Simulation summary

Formula  System  Theory  Remark  Result
β-Ga2O3  Te_O, on the O site with 3 Ga neighbours at a mean 1.91 Å, net spin 0 μB at charge +6 and 1 μB at charge +5, in a metastable form at charge +6  HISS  it has rearranged away from the named sites; the same atoms are lower as another defect; one charge is never the lowest (negative U); an unsure charge correction; such barriers missed their lab check, and real ones can be far lower  Marcus-theory energy barrier to electron capture, initial charge +6 0.15 eV
two CsCl-type NiAl(110) electrodes joined by 6.9 N atoms per nm²  listed from the bottom up, close-packed rows parallel  r²SCAN  an idealized interface; a lower structure may exist  mean Bader charge of the interlayer's N atoms -2.26 e; d_min(N-Al) 1.85 Å; d_min(N-Ni) 1.89 Å
splitting of the Si-H bond of the SiGe model compound Si(GeH3)(OH)2-H by the F⁻ anion in water  3 further explicit waters, etchant at 1 mol/L, associative path  ωB97M-V/C-PCM//B3LYP-D4  this method missed its lab check  G(product complex) − G(separated reactants) at 25 °C -71.6 kJ mol⁻¹
gas-phase dissociation SeHPh → SePh + H  -  ωB97M-V//ωB97X-D3(BJ)  not checked against measurements  bond dissociation energy (BDE) at 0 K 3.00 eV
the first transition state in the aqueous cleavage of the Si-N bond of Si(NH2)-NH at a corner of the cage Si4(NH)6, whose other corners bear H (a cluster model of silicon nitride) by water (helped by H3PO4)  3 further explicit waters, etchant at 1 mol/L, associative path; at this point: Si-O forms  B3LYP-D4/C-PCM  -  length of the Si–N bond to the leaving group 1.860 Å; imaginary frequency (absolute value) 58 1/cm; d(Si–O) of the forming bond 2.662 Å; entering group–reaction centre–leaving group angle 179 degrees
the aqueous oxidation of the Si-Si bond of Si(OSiH3)3-SiH3 (a cluster model of silicon under its native oxide) by HO2⁻  3 further explicit waters, etchant at 1 mol/L, multistep oxidation  PBE0-D3(BJ)/SMD//B3LYP-D4  this method missed its lab check; no saddle was found, so a constrained structure stands in for it  relative Gibbs energy of TS1 (Si-O formation, 25 °C, separated reactants taken as zero) 40.1 kJ mol⁻¹
a Ge dangling bond (backed by two Ge and one O) near the interface of SiO2 on Ge(001)  0.6 Å into the Ge from interface 1, total charge 0, reaction: Ge-H → bare Ge + H in a nearby bond  r²SCAN  one path at one site in one model; not checked against measurements  forward energy barrier 1.84 eV; energy of the transition state relative to the final state 0.60 eV; energy of the final state relative to the initial state 1.24 eV
gaseous Hf(vinyl)4  name: tetravinylhafnium  ωB97M-V//ωB97X-D3(BJ)  not checked against measurements  IP_vert 9.41 eV; adiabatic ionization energy (AIE) including structural rearrangement of the cation 5.60 eV; adiabatic electron affinity EA_ad 0.27 eV; vertical photodetachment energy of the anion 0.59 eV